{"compound": "4H-SiC", "system": "C-Sc pair (C_Si–Sc_Si), 4H polytype, charge 0, spin 1/2, on the hexagonal site of Si and the quasi-cubic site of Si, about Cs symmetry, nucleus: C with 4 Si at 1.88 to 1.89 Å, 2.93 Å from the atom with the most spin", "method": "DD-PBE0 on HSE06 geometries", "isotropic ¹³C hyperfine coupling a [MHz]": 12.2, "axial ¹³C hyperfine coupling b (A∥ = a + 2b) [MHz]": 4.20, "net spin on the atom (in its Voronoi cell) [electrons]": 0.038}
{"compound": "diamond (C)", "system": "N-S pair (N_C–S_C), charge +2, spin 1/2, about C3v symmetry, nucleus: C with 4 C at 1.52 to 1.55 Å, 2.3 Å from the atom with the most spin, mean of 3 alike", "method": "r2SCAN on HSE06 geometries", "remark": "in a test radical the isotropic part was over 25% off the all-electron value", "isotropic ¹³C hyperfine coupling a [MHz]": 9.20, "axial ¹³C hyperfine coupling b (A∥ = a + 2b) [MHz]": 1.53}